PBEsol on HSE06 geometries predicts that the Sc–Lu complex ($\mathrm{Sc_{Hf}}$–$\mathrm{Lu_{Hf}}$) in baddeleyite-type hafnia (charge -1, spin 1/2, about C1 symmetry, nucleus: Hf with 7 O at 2.04 to 2.23 Å, 2.2 Å from the atom with the most spin) (remark: this charge is never the stable one) has a net spin on the atom (in its Voronoi cell) of -0.009 electrons. r2SCAN on HSE06 geometries gives S on C's site next to a vacancy of Si in 4H-SiC (P63mc) (4H polytype, charge 0, spin 1, on the hexagonal site of C and the hexagonal site of Si, about Cs symmetry, nucleus: Si with 4 C at 1.83 to 1.91 Å, 1.83 Å from the atom with the most spin, mean of 2 alike, the higher in isotropic coupling's size of 2 such) a net spin on the atom (in its Voronoi cell) of 0.007 electrons.